Calculated properties

Compound & Symmetry & System & Theory & Remark & Result \\
\hline
GeSiO$_{4}$ & C2, monoclinic & +4.5% biaxial strain in (001), no Poisson relaxation & GGA-PBE & - & ⟨d$_{NN}$⟩ 1.668 angstrom; smallest first-neighbour distance of germanium 1.759 angstrom; maximum first-shell Ge–neighbour separation r$_{max}$ 1.761 angstrom \\
BAs & P63/mmc & +1% biaxial strain in the (0001) plane, other dimensions held & r²SCAN+rVV10 & - & ⟨d$_{NN}$⟩ 1.964 angstrom; smallest first-neighbour distance of boron 1.964 angstrom; maximum first-shell B–neighbour separation r$_{max}$ 1.964 angstrom \\
TiPtPd$_{2}$Si$_{4}$ (titanium platinum palladium silicide) & Pm, monoclinic & with the lattice vectors of TiPtNi$_{2}$Si$_{4}$ & GGA-PBEsol & - & ⟨d$_{NN}$⟩ 2.374 angstrom; ⟨d⟩ from the Pd site to its 6 NNs 2.397 angstrom \\
B$_{4}$N$_{3}$As & Pmm2, orthorhombic & with the lattice vectors of B$_{4}$N$_{3}$P & GGA-PBEsol & - & ⟨d$_{NN}$⟩ 1.621 angstrom; ⟨d⟩ from the As site to its 4 NNs 1.909 angstrom \\
Li$_{2}$BiNbO$_{6}$ (lithium bismuth niobium oxide) & R-3, rhombohedral & with the lattice vectors of Li$_{2}$TaNbO$_{6}$ & GGA-PBEsol & - & ⟨d$_{NN}$⟩ 1.914 angstrom; ⟨d⟩ from the Bi site to its 6 NNs 2.073 angstrom \\
MnFe2 & C2/m & -2.25% uniaxial strain along [100], other dimensions held & GGA-PBEsol & doubtful & ⟨d$_{NN}$⟩ 2.404 angstrom; smallest first-neighbour distance of manganese 2.415 angstrom; maximum first-shell Mn–neighbour separation r$_{max}$ 2.449 angstrom \\
WNb$_{2}$VO$_{8}$ (tungsten niobium vanadium oxide) & Pm, monoclinic & ε = +3% along [100], all other strain components zero & GGA-PBEsol & - & ⟨d$_{NN}$⟩ 1.990 angstrom; smallest first-neighbour distance of oxygen 1.914 angstrom; maximum first-shell O–neighbour separation r$_{max}$ 2.089 angstrom \\
magnesium metaniobate & Pbcn, orthorhombic & +0.75% [100]/[010] shear strain & GGA-PBEsol & - & ⟨d$_{NN}$⟩ 1.891 angstrom; smallest first-neighbour distance of oxygen 1.805 angstrom; maximum first-shell O–neighbour separation r$_{max}$ 2.302 angstrom \\